Simulation summary

Compound, Space group, Theory, net magnetization [μB/atom]
Al1 Ir1 S5 Sr2, P2/c, r2SCAN, 0.0